{"formula": "CeCoH6", "sg": "R-3m", "xc": "r2SCAN", "electron density-of-states effective mass [mₑ]": 1.5, "CB effective density of states at room temperature [cm⁻³]": 4.4e+19, "splitting between the lowest CB and the next like-spin CB [eV]": 0.39, "absolute energy difference between the majority- and minority-spin conduction band edges [eV]": 0.09, "valence-band hole effective mass [mₑ]": 33, "mh* (DOS) [mₑ]": 19}
{"formula": "potassium magnesium nickel chloride KMgNiCl6", "sg": "C2", "xc": "r2SCAN+U+rVV10", "electron density-of-states effective mass [mₑ]": 12, "CB effective density of states at room temperature [cm⁻³]": 1e+21, "splitting between the lowest CB and the next like-spin CB [eV]": 1.79, "valence-band hole effective mass [mₑ]": 18, "mh* (DOS) [mₑ]": 15, "300 K effective density of valence-band states NV [cm⁻³]": 1.4e+21}
{"formula": "TmOCl", "sg": "R-3m", "xc": "r2SCAN+rVV10", "electron density-of-states effective mass [mₑ]": 4.0, "CB effective density of states at room temperature [cm⁻³]": 2e+20, "energy separation between the two lowest conduction bands [eV]": 1.64, "valence-band hole effective mass [mₑ]": 2.5, "mh* (DOS) [mₑ]": 4.7, "300 K effective density of valence-band states NV [cm⁻³]": 2.5e+20}
{"formula": "InRuF6", "sg": "R-3", "xc": "r2SCAN", "electron density-of-states effective mass [mₑ]": 24, "CB effective density of states at room temperature [cm⁻³]": 3e+21, "splitting between the lowest CB and the next like-spin CB [eV]": 1.05, "absolute energy difference between the majority- and minority-spin conduction band edges [eV]": 0.85, "valence-band hole effective mass [mₑ]": 15, "mh* (DOS) [mₑ]": 20}
{"formula": "terbium erbium actinium oxide TbErAc2O6", "sg": "P21/c", "xc": "r2SCAN", "electron density-of-states effective mass [mₑ]": 0.36, "CB effective density of states at room temperature [cm⁻³]": 5.4e+18, "energy separation between the two lowest conduction bands [eV]": 0.27, "valence-band hole effective mass [mₑ]": 3.3, "mh* (DOS) [mₑ]": 7.0, "300 K effective density of valence-band states NV [cm⁻³]": 4.6e+20}
{"formula": "SrSiS3", "sg": "P21/c", "xc": "r2SCAN+rVV10", "electron density-of-states effective mass [mₑ]": 2.6, "CB effective density of states at room temperature [cm⁻³]": 1.1e+20, "energy separation between the two lowest conduction bands [eV]": 0.00, "valence-band hole effective mass [mₑ]": 4.2, "mh* (DOS) [mₑ]": 5.5, "300 K effective density of valence-band states NV [cm⁻³]": 3.2e+20}
{"formula": "Cu2UO2(PO4)2", "sg": "C2/m", "xc": "r2SCAN", "electron density-of-states effective mass [mₑ]": 12, "CB effective density of states at room temperature [cm⁻³]": 1.1e+21, "splitting between the lowest CB and the next like-spin CB [eV]": 0.00, "valence-band hole effective mass [mₑ]": 7.4, "mh* (DOS) [mₑ]": 8.7, "300 K effective density of valence-band states NV [cm⁻³]": 6.5e+20}
{"formula": "La3N2Br3", "sg": "Cmcm", "xc": "r2SCAN+rVV10", "electron density-of-states effective mass [mₑ]": 1.4, "CB effective density of states at room temperature [cm⁻³]": 4.2e+19, "energy separation between the two lowest conduction bands [eV]": 0.00, "valence-band hole effective mass [mₑ]": 2.8, "mh* (DOS) [mₑ]": 6.9, "300 K effective density of valence-band states NV [cm⁻³]": 4.5e+20}
{"formula": "hafnium zirconium cobalt antimonide HfZrCo2Sb2", "sg": "Pm", "xc": "r2SCAN", "electron density-of-states effective mass [mₑ]": 3.8, "CB effective density of states at room temperature [cm⁻³]": 1.8e+20, "energy separation between the two lowest conduction bands [eV]": 0.00, "valence-band hole effective mass [mₑ]": 1.4, "mh* (DOS) [mₑ]": 4.1, "300 K effective density of valence-band states NV [cm⁻³]": 2.1e+20}
{"formula": "cadmium gallium chromium oxide Cd2Ga3CrO8", "sg": "R-3m", "xc": "r2SCAN+U", "electron density-of-states effective mass [mₑ]": 0.28, "CB effective density of states at room temperature [cm⁻³]": 3.7e+18, "splitting between the lowest CB and the next like-spin CB [eV]": 1.90, "valence-band hole effective mass [mₑ]": 22, "mh* (DOS) [mₑ]": 21, "300 K effective density of valence-band states NV [cm⁻³]": 2.5e+21}
{"formula": "rubidium calcium vanadium bromide RbCaVBr6", "sg": "P312", "xc": "r2SCAN+U+rVV10", "electron density-of-states effective mass [mₑ]": 4.0, "CB effective density of states at room temperature [cm⁻³]": 2e+20, "splitting between the lowest CB and the next like-spin CB [eV]": 1.30, "absolute energy difference between the majority- and minority-spin conduction band edges [eV]": 1.26, "valence-band hole effective mass [mₑ]": 7.0, "mh* (DOS) [mₑ]": 6.7}
{"formula": "barium holmium cobalt oxide BaHoCo4O7", "sg": "Cmc21", "xc": "r2SCAN+U", "electron density-of-states effective mass [mₑ]": 9.3, "CB effective density of states at room temperature [cm⁻³]": 7.1e+20, "splitting between the lowest CB and the next like-spin CB [eV]": 0.00, "valence-band hole effective mass [mₑ]": 4.4, "mh* (DOS) [mₑ]": 7.1, "300 K effective density of valence-band states NV [cm⁻³]": 4.7e+20}